DFT results

HSE06 on r2SCAN geometries predicts that an O atom (bonded to 3 In; 3.23 Å from the defect) at interstitial H (charge -1; as H on metal; nearest metals Ga at 1.7 Å, Ga at 1.9 Å, Ga at 2.8 Å, Ga at 2.9 Å and In at 3.3 Å) in a-InGaZnO (In:Ga:Zn = 3:2:1) (remark: such values missed their lab check; a learned potential made the glass; usually not the lowest form at this charge) has a ¹⁷O QCC (C_Q) of 4.94 MHz.
HSE06 on r2SCAN geometries gives a Zn atom (bonded to 3 O; to 4 O without the defect; 1.94 Å from the defect) at an O vacancy (charge 0; the missing O was bonded to 5 Zn; nearest metals Zn at 1.9 Å, Zn at 2.0 Å, Zn at 2.1 Å, Zn at 2.4 Å and Zn at 2.6 Å) in a-Ga-Zn-O (cation ratio Ga:Zn = 1:5) (remark: such values missed their lab check; a learned potential made the glass; the sign means little, as η is near 1) a ⁶⁷Zn quadrupole coupling C_Q (eQV_zz/h) of -20.9 MHz.
collision-limit rate theory on PBE0-D3(BJ)//ωB97X-D3(BJ) gives the homogeneous gas reaction in which Zr(CH3)2Cl2 and Al(CH3)3 swap ligands to yield Zr(CH3)3Cl and Al(CH3)2Cl (remark: not checked against measurements; no saddle was found, and the real rate may be far lower) an upper limit to log₁₀ k at 100 °C (high-pressure limit, k in cm³ molecule⁻¹ s⁻¹) of -13.9, an upper limit to log₁₀ k at 200 °C (high-pressure limit, k in cm³ molecule⁻¹ s⁻¹) of -12.8, an upper limit to log₁₀ k at 300 °C (high-pressure limit, k in cm³ molecule⁻¹ s⁻¹) of -12.1 and an upper limit to log₁₀ k at 400 °C (high-pressure limit, k in cm³ molecule⁻¹ s⁻¹) of -11.5.
r2SCAN+rVV10 gives the etch step *TiBr3 + *Br → TiBr4(g) (the Ti is an adatom, and takes Br from the terrace) on Ti(0001) with its terrace covered by 3.4 Br per nm² (lateral cell area of 1.19 nm²) (remark: not checked against measurements; r2SCAN+rVV10's magnetism here may be an artefact) a desorption energy of the product molecule of 5.82 eV.
PBEsol predicts that polar orthorhombic (Pca21) Hf0.5Zr0.5O2 with Ti on 12.5% of the cation sites ((001) film at -2% biaxial strain, one quasi-random Hf14Zr14Ti4O64 cell, uniform polarization reversal through the tetragonal structure) (remark: not checked against measurements) has a polarization switching barrier of 69.3 meV per formula unit, a total energy change on polarization reversal with the dopant configuration frozen of 2.3 meV per formula unit and a P_s = ΔP/2 along the c axis of 63.2 μC cm⁻².
HISS gives the B–Si complex (B_Si–Si_N) in β-Si3N4 (No. 176) (N site surrounded by 3 Si atoms averaging 1.73 Å away, m_tot(q = +2) = 0 μB, m_tot(q = +1) = 1 μB) (remark: such values missed their lab check) a photoluminescence linewidth at 0 K for recombination of a conduction-band electron with the defect in charge state +2 of 0.64 eV.
DD-PBE0 on HSE06 geometries predicts that the C–Si complex (C_O–Si_Hf) in HfZrO4 (No. 7) (polar orthorhombic phase, Hf and Zr in alternate (001) planes, charge +1, spin 1/2, on the O site with 2 Hf and 1 Zr at a mean 2.11 Å, about C1 symmetry, nucleus: C with 1 O at 1.44 Å, 1 Si at 1.85 Å and 1 Zr at 2.45 Å, part of the defect and with the most spin) has an isotropic HFCC for ¹³C of 99.0 MHz, a ¹³C anisotropic hyperfine parameter b (A∥ = a + 2b) of 69.2 MHz and a spin density integrated over the atom's Voronoi cell of 0.743 electrons.
HISS gives a gallium dangling bond back-bonded to three nitrogen atoms near the interface of SiO2 on polar Al0.25Ga0.75N faces (0.6 Å into the Al0.25Ga0.75N from interface 1, the metal face, (0001), of Al0.25Ga0.75N against SiO2, total charge 0, reaction: among the atoms of Ga-H + HF, a step that breaks Ga-H and O-H and forms Al-F, Ga-O, Ga-O and H-H) (remark: one path at one site in one model; may include a change elsewhere in the stack; not checked against measurements) an IS energy vs. isolated neutral passivated site + HF(g) of -1.30 eV and an energy of the final configuration relative to an isolated uncharged passivated centre and one HF molecule in vacuum of -0.54 eV.
PBEsol on rescaled r2SCAN geometries gives B migration by the interstitial mechanism in IrO2 (P42/mnm) (remark: not checked against measurements) an E_m along [001] (no ZPE) of 1.47 eV and an activation energy for migration parallel to [001] including r2SCAN zero-point energy of 1.44 eV.
HSE06 on r2SCAN geometries predicts that a Zn atom (neighbours O at 1.91, 1.97 and 1.99 Å; H at 1.73 Å; nearest metal In at 2.95 Å; 1.73 Å from the defect) at interstitial H (charge -1; as H on metal; nearest metals Zn at 1.7 Å, In at 1.9 Å, In at 3.1 Å, Zn at 3.2 Å and In at 3.2 Å) in a-InGaZnO (In:Ga:Zn = 4:1:1) (remark: such values missed their lab check; a learned potential made the glass; usually not the lowest form at this charge) has a ⁶⁷Zn quadrupole coupling C_Q (eQV_zz/h) of -20.0 MHz and a quadrupole asymmetry parameter η of 0.71.
r2SCAN+rVV10 gives the reaction OH* + tBuOH → OtBu* + H2O (surface group's replacement) on hydroxyl-covered β-Ga2O3(010) surface bearing 5.8 terminal and 5.8 bridging OH groups nm⁻² (1.37 nm² slab cell) a transition-state Bader charge of the reacting Ga atom of 2.03 e and a transition-state Bader charge of the reacting H atom of 0.64 e.
RPBE//rev-vdW-DF2 predicts that chlorine transfer from adsorbed SiBr2Cl2 to the Si-terminated HfSi(210) surface (b < c < a setting) to form adsorbed SiBr2Cl (remark: not checked against measurements) has a reaction energy with each species adsorbed separately of -2.03 eV.
r2SCAN on HSE06 geometries gives Ru replacing Ti (Ru_Ti) in rutile (TiO2) (charge +2, spin 1, about C2 symmetry, nucleus: Ti with 6 O at 1.89 to 2.13 Å, 3.66 Å from the atom with the most spin, mean of 2 alike) a spin density integrated over the atom's Voronoi cell of 0.009 electrons.
r2SCAN gives N-for-Si substitution near the SiO2/Si(001) interface (depth 1.4 Å in Si (interface 2), site coordinated by 4 Si) (remark: one site in one model; one charge is only metastable; the same calculation in HSE06 missed its lab check) a Fermi energy relative to the Si VBM at which charge states +1 and 0 are equally stable of -0.06 eV.
harmonic transition-state theory on optB88-vdW//rev-vdW-DF2 gives SiH2I2(ad) → SiH2I(ad) + I(ad) on Co/Si-terminated CoSi(100) precovered with PF3 at 4.3 × 10¹⁴ cm⁻² (simulation cell of 1.17 nm² in the surface plane) (remark: the same calculation in rev-vdW-DF2 missed its lab check on clean surfaces' barriers; only an estimate, as no saddle converged) a log10 of the forward rate coefficient in s⁻¹ at 200 °C of -3.2, a log10 of the forward rate coefficient in s⁻¹ at 300 °C of -0.7, a log10 of the forward rate coefficient in s⁻¹ at 400 °C of 1.2, a log10 of the reverse rate constant in s⁻¹ at 300 °C, per site at unit coverages of -6.3 and a log10 of the reactive uptake coefficient at 300 °C, excluding site blocking by the layer of -8.9.
r2SCAN on r2SCAN+rVV10 geometries predicts that an N atom (bonded to 2 C and Zr, and to Ti of the surface; one of 3 alike) of intact adsorbed ZrCp(NMe2)3 on TiSi2(001) (Strukturbericht C54, clean surface) (coverage 0.64 × 10¹⁴ cm⁻²) (remark: the thin slab distorts; the surface is metastable, as it has a lower form; at best metastable, as a reacted form is lower) has a Bader charge on N in the ground state of -1.28 e, a Q_Bader of N (final state, incl. core-hole charge) of -1.21 e and an adsorbate's uptake of Bader electrons in response to core ionisation (overstates the charge transfer) of 0.58.